Computed values

FeAsSe (P21/c) by G0W0 from r²SCAN (with r²SCAN's spin-orbit coupling added) -> calculated direct bandgap E_g,dir (G0W0 with SOC) 0.80 eV, calculated G0W0+SOC direct–fundamental gap difference 0.06 eV